Computed values

Calculations on HfTiV2O8 (space group Cmm2) (+2.4% uniaxial strain along [100], other dimensions held) with GGA-PBE yield an average nearest-neighbor distance of 1.908 angstrom, a shortest bond length from V to its first coordination sphere of 1.805 angstrom and a maximum distance from V to its first-shell neighbors of 2.106 angstrom. Calculations on WMo3S2Se6 (space group Cm) (-4.5% biaxial strain in the (100) plane, other dimensions held) with r2SCAN+D3(BJ) yield an average nearest-neighbor distance of 2.435 angstrom, a shortest bond length from S to its first coordination sphere of 2.372 angstrom and a maximum distance from S to its first-shell neighbors of 2.379 angstrom. Calculations on Bi4AsTe4Cl (space group C2/m) ((100) biaxial strain, ε∥ = -3%, ε⊥ = 0) with PBE+D3(BJ) yield an average nearest-neighbor distance of 2.994 angstrom, a shortest bond length from As to its first coordination sphere of 2.975 angstrom and a maximum distance from As to its first-shell neighbors of 2.979 angstrom. Calculations on Rb2BiPb3 (space group R-3m) (lattice fixed to that of K2BiPb3) with r²SCAN yield an average nearest-neighbor distance of 3.521 angstrom and an avg. NN distance at the Rb site (16 neighbors) of 3.980 angstrom. Calculations on Nb2CS (space group P6_3/mmc) (lattice fixed to that of Zr2CS) with GGA-PBEsol yield an average nearest-neighbor distance of 2.368 angstrom and an avg. NN distance at the Nb site (3 neighbors) of 2.245 angstrom. Calculations on PbCdS2 (space group P3m1) (lattice fixed to that of PbCdSe2) with GGA-PBEsol yield an average nearest-neighbor distance of 2.672 angstrom and an average first-shell bond length around the S site of 2.696 angstrom. With r²SCAN, we obtain for WHfSi2O8 (space group Imm2) (+2% biaxial strain in the (001) plane, other dimensions held) an average nearest-neighbor distance of 1.814 angstrom, a shortest bond length from Hf to its first coordination sphere of 2.021 angstrom and a maximum distance from Hf to its first-shell neighbors of 2.198 angstrom. Calculations on Sn2S2SeTe (space group P3m1) (under +2.25% shear between [11-20] and [1-100]) with PBE+D3(BJ) yield an average nearest-neighbor distance of 2.683 angstrom, a shortest bond length from Te to its first coordination sphere of 2.919 angstrom and a maximum distance from Te to its first-shell neighbors of 2.926 angstrom. With r²SCAN, we obtain for CdMg4O5 (space group I-4m2) ((001) biaxial strain, ε∥ = +1.6%, ε⊥ = 0) an average nearest-neighbor distance of 2.019 angstrom, a shortest bond length from Mg to its first coordination sphere of 1.991 angstrom and a maximum distance from Mg to its first-shell neighbors of 2.005 angstrom. Calculations on hexagonal tricobalt nitride with GGA-PBE yield an average nearest-neighbor distance of 1.879 angstrom, a cell length a of 4.553 angstrom, a length of lattice vector c of 4.334 angstrom and an avg. NN distance at the Co site (2 neighbors) of 1.879 angstrom. Calculations on Zn4Te3S (space group Cm) (uniaxial [010] strain of +3%, laterally clamped) with GGA-PBEsol yield an average nearest-neighbor distance of 2.500 angstrom, a shortest bond length from S to its first coordination sphere of 2.377 angstrom and a maximum distance from S to its first-shell neighbors of 2.492 angstrom. Calculations on titanium nitride (TiN) (lattice fixed to that of GaN) with r²SCAN yield an average nearest-neighbor distance of 2.112 angstrom and an avg. NN distance at the Ti site (6 neighbors) of 2.112 angstrom.